DFT results

Si2 Ta1 W1 (P-6m2) was studied in PBEsol, where its computed band gap Eg equals 0.00 eV. Within HSEsol, In2ScBN4 (Cm) is found to have a computed band gap Eg of 1.52 eV. Mo1 N2 W1 (P3m1) (-1.6% (0001) biaxial strain) was studied in LDA, where its computed band gap Eg equals 0.00 eV. Within AM05, Mo3 W5 (P2) is found to have a computed band gap Eg of 0.00 eV. Within HSE06, lanthanum lutetium oxide (P3m1) is found to have a computed band gap Eg of 5.76 eV. As measured, LaLuO3 (perovskite, Pnma) has an optical gap of 5.6 eV. Ga2 Ge1 Mg1 N4 (I-4) was studied in HSE06@PBE, where its computed band gap Eg equals 3.26 eV. Within HSE06@PBE, omeiite (OsAs₂) (Pnnm) (+0.5% (010) biaxial strain) is found to have a computed band gap Eg of 1.21 eV. As measured, unstrained OsAs2 (Pnnm) has an optical gap of 0.9 eV (298 K, diffuse reflectance). Within r2SCAN, Ge1 O8 Pb2 Si1 (Cmm2) is found to have a computed band gap Eg of 0.28 eV. Cd1 Cu1 O4 Zn2 (Pm) was studied in PBEsol, where its computed band gap Eg equals 0.00 eV. Within PBEsol, La3 O6 Ti1 (P-62m) is found to have a computed band gap Eg of 0.00 eV. zinc blende SiGe (F-43m) was studied in HSE06, where its computed band gap Eg equals 1.10 eV. When Si0.5Ge0.5 (alloy, amorphous) is measured, the optical gap is 1.43 eV (film, hydrogenated a-Si,Ge:H, about 50 at.% Ge, magnetron sputtered, Tauc plot). Ge2 O6 Ti1 (C2) (+1.5% (001) biaxial strain) was studied in PBE0, where its computed band gap Eg equals 6.76 eV. Au3 Pd3 Sn2 (Amm2) (lattice fixed to that of Co₃Au₃Sn₂) was studied in r²SCAN+rVV10, where its computed band gap Eg equals 0.00 eV. Within LAK, beta-lead(IV) oxide (P4₂/mnm) is found to have a computed band gap Eg of 0.00 eV. Experimentally, it has an optical gap of 1.7 eV (β). Al1 N2 Sc1 (P3m1) (lattice fixed to that of GaAlN₂) was studied in GW (G0W0@LDA), where its computed band gap Eg equals 4.37 eV. Within rev-vdW-DF2, Ge1 Sb4 Sn1 Te8 (R-3m) (under an applied pressure of 4.5 GPa) is found to have a computed band gap Eg of 0.00 eV.